DFT results

compound, space group, functional, result, experiment
Si (silicon), -, r2SCAN meta-GGA, ρ_calc 2.31 g cm⁻³; E_hull (compound itself excluded from the hull) 0 meV atom⁻¹; cohesion energy 4.67 eV/atom, "density = 2.3 g/cm³ (bulk), cohesive energy = 4.66 eV per atom (diamond, 0 K)"
Fe3TiO6, P1, r2SCAN+U, ρ_calc 5.00 g cm⁻³, -
NaLu2NF4, C2/c, r2SCAN meta-GGA, ρ_calc 6.71 g cm⁻³; E_hull (compound itself excluded from the hull) 152 meV atom⁻¹; cohesion energy 5.58 eV/atom, -
Hf2Ga3, Fdd2, r2SCAN meta-GGA, ρ_calc 10.83 g cm⁻³; E_hull (compound itself excluded from the hull) -18 meV atom⁻¹; cohesion energy 4.81 eV/atom; DOS at E_F 0.42 per eV per atom, -
Na2Pd2Sn, P-3m1, r2SCAN meta-GGA, ρ_calc 5.77 g cm⁻³; E_hull (compound itself excluded from the hull) 40 meV atom⁻¹; cohesion energy 3.07 eV/atom; DOS at E_F 0.42 per eV per atom, -
nowackiite (Cu6Zn3As4S12), -, r2SCAN meta-GGA, ρ_calc 4.39 g cm⁻³; E_hull (compound itself excluded from the hull) 34 meV atom⁻¹; cohesion energy 3.41 eV/atom, "density = 4.3 g/cm³ (nowackiite, single crystal, calculated from cell, X-ray)"
Tl2CoBr4, P2_1/m, r2SCAN+U+rVV10, ρ_calc 5.88 g cm⁻³; E_hull (compound itself excluded from the hull) 6 meV atom⁻¹, -
Ta3SBr7, Cm, r2SCAN+D3, ρ_calc 6.83 g cm⁻³; E_hull (compound itself excluded from the hull) -29 meV atom⁻¹, -
Ba2SnS4, Ama2, GGA-PBE, ρ_calc 3.96 g cm⁻³; E_hull (compound itself excluded from the hull) -17 meV atom⁻¹; cohesion energy 4.19 eV/atom, "Ba2SnS4 (α, monoclinic, P21/c): density = 4.09 g/cm³ (directly measured density)"
KPbCrF6, F-43m, r2SCAN+U, ρ_calc 5.49 g cm⁻³, -
TlBr (thallium bromide), P4/nmm, GGA-PBE, ρ_calc 6.94 g cm⁻³; E_hull (compound itself excluded from the hull) 44 meV atom⁻¹; cohesion energy 2.53 eV/atom, "TlBr (Pm-3m): density = 7.6 g/cm³, cohesive energy = 2.4 eV per atom"
(SBr2)(POBr2Cl), P2_1/m, r2SCAN+D4, ρ_calc 2.90 g cm⁻³, -